First-principles data

- reaction Ti(CH3CH(CH3)O)4* → Ti(CH3CH(CH3)O)3* + CH3CH(CH3)O* on Si-terminated C54-TiSi2(111): harmonic transition-state theory on RPBE//rev-vdW-DF2 log10 of the backward rate constant in s⁻¹ (300 °C, per site at unit coverages) -1.6, log10 of the reaction probability per collision from the gas (300 °C) -22.8
- H-transfer step from adsorbed CH₃CH(CH₃)CH₂CH(CH₃)CH₃ to the Ru(0001) surface, CH₃CH(CH₃)CH₂CH(CH₃)CH₃* → CH₃CH(CH₃)CH₂C(CH₃)CH₃* + H*: harmonic transition-state theory on RPBE//rev-vdW-DF2 log10 of the backward rate constant in s⁻¹ (300 °C, per site at unit coverages) 7.9, log10 of the reaction probability per collision from the gas (300 °C) -18.9